The (20-21) surface of CoCu3Al6 (P3m1) (no spin) was studied in r2SCAN, where its surface energy equals 1.6 J m⁻².
Ga2AlN3 (No. 44) was studied in r2SCAN, where its volumetric mass density equals 5.22 g cm⁻³, its E_compound − E_competing phases equals 13 meV atom⁻¹ and its cohesive energy equals 4.91 eV atom⁻¹.
Within r2SCAN, the (111) surface of ordered Hf0.875Ti0.125O2 (No. 2) is found to have a surface energy of 1.2 J m⁻².
PbMn2O6 (No. 162) was studied in HSE06, where its E_f equals -1.4 eV atom⁻¹.
Within r2SCAN, Pd13Te2 (No. 12) is found to have a shear modulus G of 28 GPa and a Young's modulus E of 80 GPa.
Within r2SCAN, Gd2Cu2Sn (P4/mbm) is found to have a volumetric mass density of 8.67 g cm⁻³, an E_compound − E_competing phases of 63 meV atom⁻¹, a cohesive energy of 4.28 eV atom⁻¹ and an electronic DOS g(E_F) of 0.42 per eV per atom.
Within r2SCAN, from the optical spectrum, Co5Ni3 (No. 65) is found to have a Drude plasma frequency of 6.82 eV.
Within r2SCAN+rVV10, K2PdP2 (No. 63) is found to have a volumetric mass density of 3.19 g cm⁻³, an E_compound − E_competing phases of -64 meV atom⁻¹ and a cohesive energy of 3.30 eV atom⁻¹. Experimentally, K2PdP2 (Cmcm) has a density of 3.142 g/cm³ (K2PdAs2 type, X-ray).
Within r2SCAN+rVV10, the (0001) surface of Ag3SbTe3 (No. 148) is found to have a valence band maximum below the vacuum level of 4.6 eV.
Within rev-vdW-DF2, InAsTe (No. 62) is found to have a volume of 30 Å^3/atom.
Within phonons alone in r2SCAN, at 300 K, Sc2TiN3 (No. 164) (spin-orbit: if heavy) is found to have a phonon contribution to the electrical resistivity at 300 K of 22.67 uOhm cm and an electron MFP at 300 K (r²SCAN, incl. SOC correction if any) of 7.3 nm.
Within Eliashberg theory (on r2SCAN's linear response, with PBEsol's spin-orbit correction), GaSnO2 (No. 166) is found to have an electron–phonon coupling constant times mean square phonon energy (r2SCAN, including any spin–orbit correction) of 227 meV² and a r2SCAN logarithmically averaged phonon energy ħω_log, with the spin-orbit coupling correction if any of 15.7 meV.
Within ensemble Monte Carlo (on r2SCAN's valleys corrected by HSE06), defect chalcopyrite ZnGa2Te4 (I-4) is found to have an electron drift velocity v_d at E = 100 kV/cm of 0.49 10⁷ cm/s.
In2AlN3 (No. 36) was studied in r2SCAN, Reuss's bound at 300 K, where its r2SCAN Reuss-averaged bulk modulus at 300 K equals 157.6 GPa.
The (118) surface of YPt7Al2 (I4/mmm) was studied in r2SCAN+rVV10, where its E_vac − E_F equals 4.9 eV.
Within r2SCAN, Pr2Rh2Ge (C2/c) is found to have a volumetric mass density of 8.68 g cm⁻³, an E_compound − E_competing phases of 27 meV atom⁻¹ and an electronic DOS g(E_F) of 0.73 per eV per atom.
SrGa2As2 (No. 10) was studied in r2SCAN, where its volumetric mass density equals 5.13 g cm⁻³, its E_compound − E_competing phases equals -21 meV atom⁻¹ and its cohesive energy equals 3.43 eV atom⁻¹. In the lab, it shows a density of 5.175 g/cm³ (monoclinic, 200 K, X-ray density).
Within r2SCAN, GaTi4S8 (F-43m) is found to have an E_f of -1.5 eV atom⁻¹.
Ruddlesden-Popper K3Mn2F7 was studied in HSE06, where its largest local moment equals 4.23 μ_B, its spontaneous magnetization equals 0.00 T and its E(lowest non-FM order) − E(FM) equals -29 meV per magnetic atom.
The (211) surface of Ga4Te (No. 87) was studied in PBEsol, where its surface energy equals 0.2 J m⁻².
Sb3OSe3 (No. 176) was studied in HSE06, intrinsic part, bands filled at 300 K, where its intrinsic spin Hall conductivity calculated with HSE06 equals 118 ħ/e S/cm and its HSE06 spin Hall conductivity with spin polarization parallel to the spin current equals 203 ħ/e S/cm.
Sr2InOsO6 (P21/c) was studied in r2SCAN, where its bulk elastic modulus equals 163 GPa.
Ba2SiTe4 (No. 11) was studied in G0W0 with spin-orbit coupling, where its computed band gap equals 2.3 eV.
The (010) surface of P (No. 2) was studied in r2SCAN+rVV10, where its surface energy equals 0.1 J m⁻².